Simulation summary

HSE06+D3 predicts that orthorhombic Ag2 S1 Se2 Sn1 in Cmc2$_{1}$, orthorhombic has a magnetic moment of 0.00 μB per atom.

r2SCAN predicts that rhombohedral B1 P1 Si2 in R3m, rhombohedral has a shear modulus of 89 GPa and a Young's modulus of 212 GPa.

phonons alone in r2SCAN, at 300 K predicts that monoclinic N3 Sc2 Ti2 in C2/m, monoclinic has a mean free path of electrons at 300 K in r2SCAN, with any correction for spin-orbit coupling of 5.7 nm and a phonon-limited resistivity at 300 K of 44.53 μΩ cm.

r2SCAN+rVV10 predicts that a (010)-oriented orthorhombic Fe1 Nb8 surface in Fmmm, orthorhombic has a work function of 4.08 eV.

r2SCAN+rVV10 gives hexagonal Ca6 In1 Zn2 in P$\bar{6}$2m, hexagonal a formation energy of -0.24 eV per atom.

r2SCAN gives a (101)-oriented orthorhombic Al1 B2 Fe6 surface in Immm, orthorhombic a surface energy of 2.27 J/m².

G0W0@r2SCAN gives TaGa3 in I4/mmm a lifetime of electrons at 2 eV by G0W0 of 10.9 fs, an inelastic mean free path of electrons at 2 eV by G0W0 of 5.3 nm, an inelastic mean free path of electrons at 5 eV by G0W0 of 1.8 nm, a lifetime of holes at 2 eV by G0W0 of 13.9 fs and an inelastic mean free path of holes at 2 eV by G0W0 of 7.9 nm.

r2SCAN+rVV10 gives the (110) surface of SiSe2 in I-42d an ionization energy of 6.44 eV.

r2SCANh predicts that orthorhombic Hf1 O4 Sn1 in Cmmm, orthorhombic has a magnetic moment of 0.00 μB per atom.

r2SCAN gives orthorhombic Cu1 Sc2 Se1 in Cmcm, orthorhombic a density of 5.05 g/cm³, an energy above competing phases of 18 meV/atom, a cohesive energy of 4.65 eV/atom and a states at Fermi level of 0.53 per eV per atom.

PBEsol+DMFT at 600 K with no U on the anions, paramagnetic, at long wavelengths gives monoclinic Co1 O8 P2 Sn1 in P2$_{1}$/m, monoclinic a long-wave refractive index by DMFT of 1.81.

r2SCAN, with independent particles gives alpha-zirconium a film's extinction coefficient k at 193 nm of 2.12, a film's refractive index n at 193 nm of 0.70 and a thickness for an optical density of 3 at 193 nm of 55 nm.